Simulation summary

r²SCAN with semicore states run on reduced-density amorphous InGaZnO₄ (ρ = 5.24 g cm⁻³), Zn atom (bonded to 4 O at 1.96 to 2.08 Å), defect-free, quenched sample 2 (remark: such values missed their lab check; a learned potential made the glass) finished: ⁶⁷Zn NMR quadrupolar coupling parameter C_Q = 26.9 MHz